Computed values

Formula  Case  Method  Remark  Initial-state Si 2p binding-energy shift caused by the defect (mean over 2 atoms 4.0 Å from the defect's centre) [eV]
SiO₂/Si(001) stack (structure 3)  Si dangling bond (backed by three Si, a model of the Pb1 centre) (charge -1; 0.7 Å into the Si from the interface; nearest its centre are Si at 0.0 Å, Si at 2.3 Å and Si at 2.3 Å) in a stack  PBEsol on HSE06 geometries  atoms' shifts narrowly missed their lab check; one small model of the interface  -0.34